Computed values

We ran r²SCAN on a regular Si-Si bond with added H near the SiO2/Si(001) interface (model 3) (1.6 Å into the Si from interface 1) (remark: one site in one model; the defect moves or rebonds away from this site; not checked against measurements) and found that its binding energy (positive = bound) relative to interstitial H located 8.3 Å into the Si, with the Fermi level at the Si valence band maximum is 0.68 eV.